Simulation summary

Task: estimate the r2SCAN+rVV10 on rev-vdW-DF2 geometries result for an ordered monolayer of the amine C4H11N (R-NH2 → RNH2*, R = butyl) on bare Ti(0001) surface (3.85 molecules per nm², 2 per cell) (remark: not checked against measurements; r2SCAN+rVV10's magnetism here may be an artefact).
Answer: WF of the uncoated surface 4.62 eV

Q: What does r2SCAN on HSE06 geometries give for a silicon-on-carbon antisite next to a substitutional gallium impurity at the silicon site in 4H-SiC (4H polytype, charge 0, spin 1/2, on the hexagonal site of Si and the quasi-cubic site of C, about Cs symmetry, nucleus: C with 4 Si at 1.87 to 1.90 Å, 3.11 Å from the atom with the most spin, mean of 2 alike) (remark: in a test radical the isotropic part was over 25% off the all-electron value)?
A: The isotropic ¹³C hyperfine coupling constant is 14.2 MHz and the b(¹³C) (where A∥ = a + 2b) is 5.55 MHz.

Task: estimate the transition-state theory on HSE06-D3(BJ)//r2SCAN+rVV10 result for the reaction SiH3(NiPr2) → SiH3* + NiPr2* (dissociative adsorption) on bare rutile TiO2(110) (1.15 nm² cell) (remark: r2SCAN+rVV10 missed its lab check on barriers; sensitive to the slab's thickness).
Answer: log₁₀ of the first-order rate constant for reaction from the adsorbed state, in s⁻¹, at 100 °C -0.5, log₁₀ of the first-order rate constant for reaction from the adsorbed state, in s⁻¹, at 200 °C 2.3, log₁₀ of the first-order rate constant for reaction from the adsorbed state, in s⁻¹, at 300 °C 4.1 and log₁₀ of the first-order rate constant for reaction from the adsorbed state, in s⁻¹, at 400 °C 5.4

Q: What does HSE06 (relaxed in HSE06) + transition-state theory with r2SCAN prefactors give for interstitial H in amorphous InGaZnO4 of low density (5.53 g/cm³) (168-atom sample no. 2) (remark: a learned potential made the glass; the activation energy is too high, to judge by measurements)?
A: The log10(D [cm²/s]) (q = +1, T = 100 °C) is -18.3 and the log10(D [cm²/s]) (q = +1, T = 200 °C) is -14.9.

Task: estimate the GGA-PBEsol result for a substitutional zinc impurity at the silicon site in beta-Si3N4 (neutral, 2 unpaired electrons) (remark: its small supercell probably lowers the symmetry; the force constants are rough; sensitive to a small gap between the defect's levels).
Answer: stretching force constant between zinc and each of its 2 nearest nitrogen atoms 10.9 eV/Å² and Zn–N stretching force constant for the 3rd to 4th nearest N atoms 8.1 eV/Å²

Q: What does PBE0-D3(BJ) on r2SCAN+rVV10 geometries give for the reaction Si-O + H2 → Si-H + H-O of one molecule with one Si-O bond in x = 1.75 composition of a-SiOₓ modeled by Si40O70 (at the bond with the lowest transition state found) (remark: barely checked against measurements; the glass is a bond-switching model; probably about 0.2 eV too low, to judge by coupled cluster on molecules)?
A: The ΔE‡ relative to the molecule's lowest minimum beside the bond is 1.86 eV.

Task: estimate the r2SCAN+rVV10 result for a Si atom (bonded to H and 2 N, and to O and Ru of the surface) of intact adsorbed SiH2(NMe2)2 on Ru(0001), with a quarter layer of O in hcp hollows (2×2) (coverage 0.99 per nm²) (remark: at best metastable, as a reacted form is lower; a bond of the surface opens).
Answer: r(Si-H) 1.50 Å, smallest bonded Si–N distance 1.94 Å, largest bonded Si–N distance 1.96 Å, bond length between adsorbate Si and surface O 1.65 Å, bond length between adsorbate Si and surface Ru 2.64 Å and vertical offset Δz from the highest non-H atom of the pre-adsorption surface 1.1 Å

Task: estimate the r²SCAN result for a substitutional silicon impurity at the hafnium site next to a substitutional indium impurity at the hafnium site in monoclinic HfO2 (P21/c) (charge -1) (remark: such values missed their lab check).
Answer: O 1s XPS binding energy shift from the pristine host (initial-state approximation, one atom 3.0 Å away from the defect center) 0.14 eV, O 1s XPS binding energy shift from the pristine host (initial-state approximation, one atom 3.1 Å away from the defect center) -0.70 eV, O 1s XPS binding energy shift from the pristine host (initial-state approximation, one atom 3.3 Å away from the defect center) -0.14 eV, O 1s XPS binding energy shift from the pristine host (initial-state approximation, one atom 3.6 Å away from the defect center) -0.95 eV, O 1s XPS binding energy shift from the pristine host (initial-state approximation, one atom 3.8 Å away from the defect center) -0.46 eV and O 1s XPS binding energy shift from the pristine host (initial-state approximation, one atom 3.9 Å away from the defect center) -0.15 eV

Q: What does rev-vdW-DF2 give for the band of the symmetric C-H stretch of CH3 bonded to N (the lower in wavenumber of 2 such; one mode per cell) at the reacting site after the step Hf(NEtMe)4 → Hf(NEtMe)3* + NEtMe* on pristine Ge(100) in the p(2×2) asymmetric-dimer structure (1.3 nm² cell) (remark: the product may have lower forms)?
A: The harmonic vibrational frequency is 2851 cm-1.

Q: What does HSE give for a substitutional cobalt impurity at the zinc site in wurtzite ZnO (P63mc) (charge +1, 4 unpaired electrons)?
A: The smallest eigenvalue of the on-site force-constant matrix of Co is 13.6 eV/Å², the middle eigenvalue of the on-site force-constant matrix of Co is 13.6 eV/Å² and the on-site force constant of Co along the stiffest direction is 23.1 eV/Å².

Q: What does RPBE give for diffusion of the interstitial F along the Σ11 (113)[1-10] symmetric tilt grain boundary in fluorite NiSi2 (remark: not checked against measurements; some host atoms leave their sites in the lowest form)?
A: The segregation energy relative to the same defect in bulk NiSi2 (negative = favourable) is -2.24 eV.

Q: What does RPBE give for a single Cr adatom at a square-microfacet (A-type) step on the Ir(111) surface (remark: the same calculation in r2SCAN+rVV10 missed its lab check on metal adatoms)?
A: The adsorption energy of the adatom attached to the step from the lower terrace, free-atom reference (negative = bound) is -4.102 eV.

Task: estimate the HSE06 on r2SCAN+rVV10 geometries result for vacancy-compensated Sc-doped Pca2₁ ZrO2, Sc on 12.5% of cation sites and vacancies on 3.12% of O sites ((001) film at +2% biaxial strain, one quasi-random Zr28Sc4O62 cell, uniform polarization reversal through the tetragonal structure) (remark: the polar phase is strongly distorted; the tetragonal structure is distorted).
Answer: calculated VBM–CBM gap (at the transition state) 5.42 eV

Q: What does ωB97M-V/SMD//B3LYP-D4 give for the second intermediate in the aqueous cleavage of the Si-Ge bond of SiF3-Ge(GeH3)3 (a cluster model of SiGe) by HF (3 further explicit waters, etchant at 1 mol/L, associative path; at this point: with the bond broken and a new group on the center)?
A: The IAO charge on the central Si atom is 2.17 e and the IAO-derived partial atomic charge on the Ge being displaced is -0.42 e.

Task: estimate the r²SCAN result for an O atom (bonded to 1 Ga and 3 Zn; 2.84 Å from the defect) at an O vacancy holding one H (charge +1; as H on metal; the missing O was bonded to 1 Ga and 2 Zn; nearest metals Ga at 1.8 Å, Zn at 1.9 Å, Zn at 2.4 Å, Zn at 3.3 Å and Zn at 3.4 Å) in amorphous gallium-zinc oxide (1:2 Ga:Zn) (remark: not checked against measurements; a learned potential made the glass; without the cell's charged background, about 0.2 eV higher per unit of positive charge; with the core hole its sign may differ).
Answer: initial-state O 1s core-level binding energy shift relative to the O average in the defect-free film 0.29 eV and initial-state contribution to the O 1s binding energy shift, referenced to the same atom with no defect present 0.29 eV

Q: What does ωB97M-V//ωB97X-D3(BJ) give for the reactant complex of the gas-phase abstraction Ru(C2H5)Cp(CO)2 + Cl → Ru(CH3CH)Cp(CO)2 + HCl (doublet) (remark: not checked against measurements)?
A: The H − H(separated reactants) at 298 K is -83.8 kJ mol⁻¹.

Q: What does r²SCAN give for an oxygen monovacancy next to a substitutional aluminum impurity at the yttrium site in bixbyite Y2O3 (charge 0, on the Y site with 6 O at 2.25 to 2.33 Å, atom: O with 1 Al at 1.84 Å and 3 Y at 2.31 to 2.42 Å, 1.8 Å from the defect)?
A: The ground-state q_Bader(O) is -1.59 e and the change in O Bader charge relative to the perfect crystal is -0.12 e.

Q: What does transition-state theory with Eckart tunneling on ωB97M-V//ωB97X-D3(BJ) give for the vapor-phase conversion of TiI4 and Ga(CH3)3 into Ti(CH3)I3 and Ga(CH3)2I by exchange of ligands (remark: not checked against measurements)?
A: The log10 per-collision reaction probability (HPL, 100 °C) is -7.7, the log10 per-collision reaction probability (HPL, 200 °C) is -7.2, the log10 per-collision reaction probability (HPL, 300 °C) is -6.8 and the log10 per-collision reaction probability (HPL, 400 °C) is -6.6.

Q: What does r2SCAN on rescaled PBEsol geometries give for a free-standing 1.7 nm thick (10-10) film of Co (P63/mmc) (16 atomic layers, both faces Co-terminated and cut 0.71 Å above the next layer, 300 K, current along [0001]) (remark: not checked against measurements)?
A: The ballistic electrical conductance per unit width with a rigid -0.2 eV shift of the Fermi level is 23.0 G₀/nm, the ballistic electrical conductance per unit width with a rigid -0.1 eV shift of the Fermi level is 22.9 G₀/nm, the ballistic electrical conductance per unit width with a rigid +0.1 eV shift of the Fermi level is 24.6 G₀/nm and the ballistic electrical conductance per unit width with a rigid +0.2 eV shift of the Fermi level is 24.9 G₀/nm.

Task: estimate the rev-vdW-DF2 result for AlH(CH3)2* → Al(CH3)2* + H*, Al/Ni-terminated NiAl(110), 2.4 acac nm⁻² precoverage (1.64 nm² cell, acac: acetylacetonate) (remark: this method missed its lab check on clean surfaces' barriers; an adsorbed state may be short-lived).
Answer: forward activation barrier from the adsorbed reactant 0.02 eV

Task: estimate the RPBE//r2SCAN+rVV10 result for the etch step COF2(g) → COF (on 1 P) + F (on 1 Ga) (COF2 breaking its C-F bond) on adsorbate-free GaP(110) (1.25 nm² cell) (remark: not checked against measurements; the path starts from an adduct; the saddle covers only a later part of the step; the saddle covers only part of the step).
Answer: activation energy of the reverse reaction 0.75 eV

Task: estimate the CCSD(T)//ωB97X-D3(BJ) result for the reaction Pt(C2H4)(CO)2(g) + e⁻ → Pt(CO)2⁻(g) + C2H4⁺(g) + e⁻ (remark: not checked against measurements).
Answer: thermochemical threshold E_th(0 K) 10.63 eV

Q: What does r2SCAN+rVV10 give for Fe_5/O-TiN(111) (full O layer on the next N sites) (lowest flat-lying form) (remark: an idealized termination)?
A: The smallest Fe-Fe separation within the cluster is 2.32 Å, the nearest-neighbour distance to surface O is 1.91 Å, the sum of the Bader charges of the cluster atoms is 2.18 e, the μ_spin(cluster), Hirshfeld is 16.6 μB and the E_adh (vs. isolated cluster at its as-adsorbed geometry, positive if bound) is 6.57 eV.

Q: What does PBE0-D3(BJ)/SMD//B3LYP-D4 with 12 explicit outer waters give for the loss of H⁺ from [Au(SO4)(H2O)3]⁺ to give [Au(SO4)(OH)(H2O)2] in water (ligand, in any protonation state: sulfate) (remark: the same calculation in ωB97M-V/SMD missed its lab check; the method's mean absolute error on like measurements is 2.2 log units)?
A: The acid dissociation exponent at 25 °C is -1.6.